crystal, case, theory, remark, result
bare α-Al2O3(0001) slab, "ordered monolayer of the alcohol C18H38O (R-OH → RO* + H*, R = octadecyl, H* on a surface anion), coverage 3.41 molecules nm⁻², 2 per surface cell", BEEF-vdW on rev-vdW-DF2 geometries, this kind of calculation missed its lab check; such changes were mostly too negative, "change in work function on coating (the step in the vacuum level, with no band bending) 0.34 eV"
clean copper (111) surface, "ordered monolayer of the carboxylic acid C11H5F17O2 (R-COOH → RCOO* + ½ H2, R = 1H,1H,2H,2H-perfluorodecyl), coverage 2.6 molecules nm⁻², 1 per surface cell", rev-vdW-DF2, this kind of calculation missed its lab check; such changes were mostly too negative, change in work function on coating -0.14 eV